Cu_3/IrO<sub>2</sub>(110) (clean surface), most stable 3D or vertical isomer / r2SCAN+rVV10 (remark: may include a change of the surface itself; the thin slab distorts) / shortest intracluster Cu–Cu distance: 2.27 Å / nearest-neighbor distance to a surface O atom: 1.88 Å / sum of the Bader charges of the cluster atoms: 1.03 e / cluster-projected net spin moment, Hirshfeld scheme: 0.0 μB / E<sub>adh</sub> (vs. isolated cluster at its as-adsorbed geometry, positive if bound): 6.44 eV